The point defect Al$_\text{i}$ in zinc-blende SiC (1×10²⁰ cm⁻³ of defects in the +3 charge state, neglecting phonon-carrier scattering) was studied in PBEsol (partly with r²SCAN force constants) + T-matrix and Boltzmann transport (remark: the same calculation in r2SCAN missed its lab check on dopants that give free carriers; the defect's scattering is probably a little low; may not be converged in the phonon mesh), where its lattice thermal conductivity at 200 K equals 426 W/(m K), its lattice thermal conductivity at 400 K equals 194 W/(m K) and its lattice thermal conductivity at 600 K equals 131 W/(m K).
Within HSE06 (partly with r²SCAN force constants) + T-matrix and Boltzmann transport, the point defect N$_\text{As}$ in cubic BAs (1×10²⁰ defects per cm³ in the -1 charge state, 1 unpaired spin each, N displaced from the lattice site, without phonon-carrier scattering) (remark: the same calculation in r2SCAN missed its lab check on dopants that give free carriers; leaves out scattering by the defect's spin or reorientation; from a small supercell, whose images affect the defect strongly) is found to have a lattice thermal conductivity at 200 K of 204 W/(m K), a lattice thermal conductivity at 400 K of 125 W/(m K) and a lattice thermal conductivity at 600 K of 101 W/(m K).
Within HSE06 (partly with r²SCAN force constants) + T-matrix and Boltzmann transport, the point defect Te$_\text{C}$ in diamond (C) (1×10²⁰ cm⁻³ of defects in the +2 charge state, neglecting phonon-carrier scattering) (remark: the same calculation in r2SCAN missed its lab check on dopants that give free carriers; from a small supercell, whose images affect the defect strongly) is found to have a lattice thermal conductivity at 200 K of 662 W/(m K), a lattice thermal conductivity at 400 K of 475 W/(m K) and a lattice thermal conductivity at 600 K of 438 W/(m K).
Within r²SCAN + T-matrix and Boltzmann transport, Ta on Zn's site in ZnInGaO4 [R3m] (ordered model, charge +3, no free-carrier scattering, 1e20 defects/cm³, averaged over directions) (remark: this method missed its lab check on dopants that give free carriers; the defect's scattering is probably a little low; the real, disordered material conducts heat much less well) is found to have a lattice thermal conductivity at 200 K of 24.9 W/(m K), a lattice thermal conductivity at 400 K of 12.5 W/(m K) and a lattice thermal conductivity at 600 K of 8.60 W/(m K).
Ti on In's site in bixbyite In2O3 [Ia-3] (C2-symmetric In site, charge +1, no free-carrier scattering, 1e20 defects/cm³) was studied in HSE06 (partly with r²SCAN force constants) + T-matrix and Boltzmann transport (remark: the same calculation in r2SCAN missed its lab check on dopants that give free carriers; the defect's scattering is probably a little low), where its lattice thermal conductivity at 200 K equals 20.0 W/(m K), its lattice thermal conductivity at 400 K equals 8.87 W/(m K) and its lattice thermal conductivity at 600 K equals 6.02 W/(m K).
Within r²SCAN + T-matrix and Boltzmann transport, the point defect Mg$_\text{Al}$ in zinc-blende AlSb (1×10²⁰ cm⁻³ of defects in the -1 charge state, neglecting phonon-carrier scattering) (remark: this method missed its lab check on dopants that give free carriers; the defect's scattering is probably a little low) is found to have a lattice thermal conductivity at 200 K of 49.7 W/(m K), a lattice thermal conductivity at 400 K of 27.6 W/(m K) and a lattice thermal conductivity at 600 K of 18.7 W/(m K).
Within r²SCAN + T-matrix and Boltzmann transport, the point defect N$_\text{O}$ in sapphire (Al$_{2}$O$_{3}$) (1E20 defects/cm3 of charge +5, N shifted off its lattice site (interstitial-like, adjacent vacancy), no phonon scattering by carriers, direction-averaged) (remark: this method missed its lab check on dopants that give free carriers; the defect's scattering is probably a little low) is found to have a lattice thermal conductivity at 200 K of 40.4 W/(m K), a lattice thermal conductivity at 400 K of 19.4 W/(m K) and a lattice thermal conductivity at 600 K of 13.7 W/(m K).
Sn on Si's site in beta-Si3N4 [P63/m] (charge -2, Sn relaxed off the site, like an interstitial beside a vacancy, no free-carrier scattering, 1e20 defects/cm³, averaged over directions) was studied in PBEsol (partly with r²SCAN force constants) + T-matrix and Boltzmann transport (remark: the same calculation in r2SCAN missed its lab check on dopants that give free carriers; the defect's scattering is probably a little low; this method makes the pure crystal's conductivity far too high), where its lattice thermal conductivity at 200 K equals 68.5 W/(m K), its lattice thermal conductivity at 400 K equals 44.6 W/(m K) and its lattice thermal conductivity at 600 K equals 34.1 W/(m K).
Cu on Ga's site in zinc-blende GaAs [F-43m] (charge -2, no free-carrier scattering, 1e20 defects/cm³) was studied in PBEsol (partly with r²SCAN force constants) + T-matrix and Boltzmann transport (remark: the same calculation in r2SCAN missed its lab check on dopants that give free carriers; the defect's scattering is probably a little low; the change in the bonds probably reaches beyond the atoms calculated), where its lattice thermal conductivity at 200 K equals 46.0 W/(m K), its lattice thermal conductivity at 400 K equals 22.4 W/(m K) and its lattice thermal conductivity at 600 K equals 14.4 W/(m K).
Within HSE06 (partly with r²SCAN force constants) + T-matrix and Boltzmann transport, the point defect Sn$_\text{Ge}$ in tetragonal GeO$_{2}$ (uncharged defects at 1E20/cm3, mean over crystal directions) (remark: the same calculation in r2SCAN missed its lab check) is found to have a lattice thermal conductivity at 200 K of 75.4 W/(m K), a lattice thermal conductivity at 400 K of 32.9 W/(m K) and a lattice thermal conductivity at 600 K of 21.3 W/(m K).
Within HSE06 (partly with r²SCAN force constants) + T-matrix and Boltzmann transport, the point defect Sb$_\text{Ga}$ in monoclinic Ga$_{2}$O$_{3}$ (Ga_oct site, charge state +2, n$_{def}$ = 1 × 10²⁰ cm⁻³, scattering by free carriers not included, isotropic average) (remark: the same calculation in r2SCAN missed its lab check on dopants that give free carriers; the defect's scattering is probably a little low) is found to have a lattice thermal conductivity at 200 K of 23.8 W/(m K), a lattice thermal conductivity at 400 K of 11.0 W/(m K) and a lattice thermal conductivity at 600 K of 7.25 W/(m K).
Sn on Mg's site in MgO [Fm-3m] (neutral, 1e20 defects/cm³) was studied in r²SCAN + T-matrix and Boltzmann transport (remark: this method missed its lab check), where its lattice thermal conductivity at 200 K equals 49.6 W/(m K), its lattice thermal conductivity at 400 K equals 28.3 W/(m K) and its lattice thermal conductivity at 600 K equals 19.3 W/(m K).